Simulation summary

Formula & Space group & Case & Method & Remark & Result \\
\hline
Mg19Sn2In3 & P1 & close pair & PBEsol & doubtful & interaction energy of the pair (negative for attraction) 0.122 eV \\
Ag2HgGeSTe3 & Cm & - & HSE06 & - & calculated widest gap near the Fermi level 0.715 eV; calculated gap between filled and empty levels 0.715 eV \\
Mg3Y2Au2 & No. 65 & - & rMS-RPBEl & - & volume 24.6 Å³ per atom \\
ScNi4Cu & F-43m & neutral Cu vacancy, 24-atom cell & PBEsol & - & density of states within about 0.4 eV of the Fermi level 0.961 states/eV per atom \\
(001) V11Fe surface & No. 71 & slab thickness = 6.2 Å & HISS & - & work function 5.05 eV \\
NaBe4As3 & No. 166 & neutral Na vacancy, cell size N_atoms = 32 & r2SCAN & - & mean outward shift of the defect site's first shell of neighbours -0.013 Å; largest shift of a host atom 0.115 Å \\
KRhTe2 & No. 160 & substitutional Pt impurity at the Rh site, 1/7 substitution & HSE06 & - & calculated widest gap near the Fermi level 0.877 eV; calculated gap between filled and empty levels 0.000 eV \\
In4Bi & C2/m & (010) surface, 9.4 Å film & WC & doubtful: it includes the strain energy of another functional's geometry & surface energy 0.44 J/m² \\
Cu4Ag2Al9 & C2 & - & PET-OMAD-S (machine-learned potential) & - & transverse speed of sound in a polycrystal 2.666 km/s; elastic Debye temperature 363.9 K \\
ZrSn2S2Se4 & No. 8 & isolated sheet, thickness of 2 layers & HSE06+D3 & doubtful & ionization energy 6.60 eV \\
(110) Ba3Pd2Ge4 surface & No. 12 & slab thickness = 7.9 Å & HSE06 & doubtful: it includes the strain energy of another functional's geometry & surface energy 0.71 J/m² \\
Heusler Co2MnGa & No. 225 & substitutional Pd impurity at the Co site, 1/16 substitution & PBEsol & doubtful & density of states within about 0.4 eV of the Fermi level 0.642 states/eV per atom \\